DFT results

r2SCAN run on trigonal BaSrSF2 (P3m1) finished: energy of formation = -3.48 eV/atom
HSE06 run on orthorhombic Tl2WO6 (Pbcn) finished: energy of formation = -1.24 eV/atom
r2SCAN run on Pd3SnGeSb (Pnma) finished: energy of formation = -0.40 eV/atom
r2SCAN run on rhombohedral Nd5NSe4 (R-3m) finished: energy of formation = -1.97 eV/atom
r²SCAN+rVV10 run on Mo4TcAs4 (I4/m) finished: energy of formation = -0.28 eV/atom
SCAN run on NaCl-type LaO finished: energy of formation = -3.08 eV/atom
r2SCAN run on tetragonal Rb2Zr2Nb5O10 (I4/mmm) finished: energy of formation = -2.55 eV/atom
r2SCAN run on PtSc6Cl10 (P-1) finished: energy of formation = -2.12 eV/atom
r2SCAN run on trigonal Nb7In2C6 (P-3m1) finished: energy of formation = -0.57 eV/atom
PBE0 run on triclinic Cs4TlPb2BiF12 (P-1) finished: energy of formation = -2.53 eV/atom
r2SCAN run on LaNbC2 (Pnma) finished: energy of formation = -0.38 eV/atom
r²SCAN+rVV10 run on rhombohedral RbZr4N5 (R-3m) finished: energy of formation = -1.74 eV/atom
r2SCAN run on parawollastonite (CaSiO3) finished: energy of formation = -3.28 eV/atom; vs measured: CaSiO3 (phase not stated): formation enthalpy = -3.284 eV/atom (298 K)
r2SCAN run on triclinic Tl2NbV5O16 (P-1) finished: energy of formation = -2.39 eV/atom
r2SCAN run on orthorhombic RhGeTe (Pbca) finished: energy of formation = -0.52 eV/atom
r²SCAN+rVV10 run on trigonal Na2LiSi2B6 (P-3m1) finished: energy of formation = -0.14 eV/atom
r²SCANh run on tetragonal Hf2N2Po (P42/nmc) finished: energy of formation = -1.57 eV/atom
r2SCAN run on orthorhombic WTcCo2B2 (Pmc21) finished: energy of formation = -0.32 eV/atom
r2SCAN run on Sr5V3O13 (P63/m) finished: energy of formation = -3.03 eV/atom
r²SCAN+D4 run on tetragonal LaCuI4 (P4/nbm) finished: energy of formation = -1.22 eV/atom
r2SCAN run on tetragonal BaAu2O4 (I41/a) finished: energy of formation = -1.22 eV/atom
r²SCAN+rVV10 run on rhombohedral PbNb2S4 (R-3m) finished: energy of formation = -1.13 eV/atom
r2SCAN run on LaY3Hf2Ta2N10 (Amm2) finished: energy of formation = -1.70 eV/atom
r2SCAN run on hexagonal RuV26N27 (P-6m2) finished: energy of formation = -1.29 eV/atom
r2SCAN run on monoclinic AgInZrF8 (Cc) finished: energy of formation = -3.06 eV/atom
HSE06 run on orthorhombic Sr3ONF (Pnma) finished: energy of formation = -2.16 eV/atom
r2SCAN run on monoclinic YAlB2O6 (C2/c) finished: energy of formation = -3.13 eV/atom
r²SCAN+rVV10 run on tetragonal LaI2F (I4/m) finished: energy of formation = -2.63 eV/atom
r2SCAN run on orthorhombic Nb4W2AgBi (Cmcm) finished: energy of formation = 0.06 eV/atom
HSE06 run on NaGdI4 (P2/m) finished: energy of formation = -1.51 eV/atom
r²SCAN+rVV10 run on cubic Be4PoTe3 (P-43m) finished: energy of formation = -0.37 eV/atom
r2SCAN run on Zr3Co (Pnma) finished: energy of formation = -0.12 eV/atom